Calculated properties

- WFe₃Ni₄ (No. 139), at 4 GPa: PBEsol net magnetic moment μ 0.85 μ_B/atom
- hexagonal U₃O₈, started as P-62m: HSE12s net magnetic moment μ 0.18 μ_B/atom
- Co₈BC₃ (No. 12), spins ferromagnetic: HSE06 (remark: doubtful) net magnetic moment μ 0.63 μ_B/atom
- V₄SeTe₇ (No. 156), on the lattice of Mo4SeTe7: vdW-DF2 net magnetic moment μ 0.34 μ_B/atom
- CrAsSe (No. 29), spins up-down-up-down: PBEsol net magnetic moment μ 0.00 μ_B/atom
- MoCo3Si2 (P4/mmm), on the lattice of MoRu3Si2: PBEsol net magnetic moment μ 0.35 μ_B/atom
- Ruddlesden–Popper Sr₃V₂O₇ (No. 139), +3.6% uniaxial strain along [100]: PBEsol net magnetic moment μ 0.00 μ_B/atom
- KLiMnO2 (C2/m), spins ferromagnetic: PBEsol net magnetic moment μ 1.00 μ_B/atom
- Cu₂ZnVS₄ (No. 121): HSE06 net magnetic moment μ 0.12 μ_B/atom
- C₄H₁₂CuN₂O₄ (No. 14), at 0.5 GPa: r2SCAN net magnetic moment μ 0.04 μ_B/atom
- VSn2Se6 (C2/m), +3% uniaxial strain along [010], other dimensions held: rev-vdW-DF2 net magnetic moment μ 0.08 μ_B/atom
- FeAu₇ (No. 139): PBEsol net magnetic moment μ 0.00 μ_B/atom
- Co₂Pt₂Cu₃ (No. 12), +1.5% biaxial strain in the (001) plane: PBEsol net magnetic moment μ 0.55 μ_B/atom
- BaCr₂O₅ (No. 59), +1.5% uniaxial strain along [001]: r2SCAN+rVV10 net magnetic moment μ 0.00 μ_B/atom
- Cd₄MnPd₅ (No. 123): PBEsol (remark: not the ground state) net magnetic moment μ 0.43 μ_B/atom
- WCo₅ (No. 65): HISS (remark: doubtful: the cell isn't fully relaxed) net magnetic moment μ 1.54 μ_B/atom